First-principles data

At the r2SCAN+rVV10 level, a surface Al atom (bonded to F and 3 N; 1.7 Å below the adsorbate-free surface's top heavy atom; one of 3 alike) beside intact adsorbed pyridine on AlN(0001), with three F for every four top Al atoms (coverage 1.00 per nm²) (remark: the slab has an unscreened polarization field; a bond of the surface opens) shows an interatomic distance between bonded Al and F atoms of 1.66 Å, a shortest Al–N bond length of 1.90 Å and a length of the longest aluminum–nitrogen bond of 1.92 Å.